Simulation summary

crystal	space group	system	method	remark	calculated VBM–CBM gap [eV]
tetragonal MgP₄Si₂Zn	I-4, tetragonal	-	r²SCAN	-	1.61
Cs2Ge2O3	I213	-	HSE	-	2.43
triclinic O₂₉Se₄U₄V₂	P-1, triclinic	-	r²SCAN+D4	-	2.33
tetragonal disodium peroxide (Na₂O₂)	I4₁/acd, tetragonal	-	HSE	-	4.56
orthorhombic BiLiS₂	Cmme, orthorhombic	-	DD-RSH-CAM with spin-orbit coupling	-	1.34
cubic GaSe₃Y₄	Pm-3m, cubic	-	r²SCAN	-	0.00
orthorhombic LaNdO₃	Pna2₁, orthorhombic	-	PBE0	4f levels left out	6.16
rhombohedral AsCaIMg	R-3m, rhombohedral	-	HSE	-	2.51
Ba2CaTe3	P-3m1	-	HSE	-	2.18
In2TeO6	P321	-	HSE	-	3.16
tetragonal CaGa₂Pt₂	I4/mmm, tetragonal	-	r²SCAN	-	0.00
monoclinic Hf₈N₁₂ScTi	C2/m, monoclinic	-	r²SCAN	-	0.00
orthorhombic Cu₄S₄Si	Pnma, orthorhombic	-	HSE	-	2.13
orthorhombic Hf₂SiSn	Pmma, orthorhombic	-	r²SCAN	-	0.00
orthorhombic ClGaTe	Pnnm, orthorhombic	-	HSE	-	3.08
KInTe2	I4/mcm	-	HSE	-	1.81
tetragonal NiPt₂Rh₃	P4/mmm, tetragonal	-	r²SCAN	-	0.00
HgWSe2	P63/mmc	-	r²SCAN+rVV10	-	0.76
Si5As6O25	R3	-	HSE	-	4.68
monoclinic AgGdHg₂₂Mg₈Te₃₂	Cm, monoclinic	-	HSE	-	0.89
Pd2Cu9Au2Zn3Sb2	P-3m1	-	r²SCAN	-	0.00
LiCd2Al5Te10	I-4	start: r²SCAN	GW (G0W0 from r²SCAN)	-	3.05
rhombohedral O₄₈RuTi₁₆Zn₁₅	R3, rhombohedral	start: r²SCAN	GW (G0W0 from r²SCAN)	-	2.39
BeF2	C2/m	-	HSE	-	10.54